Computed values

ordered TiPtS1.5Se2.5 in #6 was studied in TM, where its reflectance at 589 nm equals 44.84 %, its index of refraction n for 589 nm light equals 3.360, its absorption index k at 589 nm equals 2.314, its index of refraction n for 193 nm light equals 2.050 and its absorption index k at 193 nm equals 1.272.
La2SnBr2 in R-3m (+1% biaxial strain in the (0001) plane) was studied in HSE06+D3, where its cell parameter a equals 4.593 angstrom, its c equals 30.10 angstrom, its mass per unit volume equals 5.040 g cm⁻³, its nearest-neighbor distance averaged over all atoms equals 3.138 angstrom, its distance from lanthanum to the closest atom in its first coordination shell equals 3.120 angstrom and its first-shell La bond distance (max.) equals 3.209 angstrom.
Within PBEsol+DMFT, CrAs2 in #194 is found to have a largest local d moment surviving at long times in the paramagnet of 0.272 μB, a maximum short-time (τ = 0) d-shell moment of 2.053 μB and a quasi-particle mass in units of the bare band mass of 1.462.
ordered Sc3As2Te0.5S0.5 in #12 (uniaxial strain ∥ [001]: -1%) was studied in PET-MAD-S 1.6 (machine-learned potential), where its energy relative to the unstrained structure equals 0.885 meV atom⁻¹ and its uniaxial normal stress (compression negative) equals -1.347 GPa.